formula	symmetry	case	theory	remark	result
cubic iridium (Ir)	Fm-3m	relaxed [111] tensile loading at a fixed hydrostatic pressure of −2 GPa, stress and strain measured from equilibrium at that pressure	DFT-r2SCAN	not checked against measurements; approximate; only a few wavevectors were tested	Cauchy stress at the first lattice instability (soft-phonon type) 35.9 GPa; engineering strain at which the crystal first becomes unstable in tension 7.4 %
LiTaO3	R3c	LiNbO3-type structure, in shear on (11-20) along [1-100], other stresses relaxed	DFT-r2SCAN	not checked against measurements; approximate; only a few wavevectors were tested	ideal strength (true stress, limited by elastic instability) 11.8 GPa; engineering shear strain at which the crystal first becomes unstable 17.2 %
cubic titanium mononitride (TiN)	Fm-3m	uniaxial tension along [111] superimposed on a constant hydrostatic pressure of 8 GPa, other stress components relaxed, stress and strain relative to the hydrostatic state	DFT-r2SCAN	not checked against measurements; approximate; only a few wavevectors were tested	Cauchy stress at the first lattice instability (soft-phonon type) 73.6 GPa; engineering strain at which the crystal first becomes unstable in tension 17.5 %
Rh	Fm-3m	in shear on (110) along [001], other stresses relaxed	DFT-r2SCAN	not checked against measurements; run without spin, though a magnetic state lies lower at the highest stress; approximate; only a few wavevectors were tested	Cauchy stress at the first lattice instability (soft-phonon type) 23.6 GPa; engineering shear strain at which the crystal first becomes unstable 13.6 %